Simulation summary

| Crystal | Space group | Case | Theory | Distance from the Au atom to its nearest neighbour, Al (charge +1) [Å] |
|---|---|---|---|---|
| Al2SbAs | P-4m2 | interstitial Au, an ordered alloy | DD-RSH-CAM | 2.60 |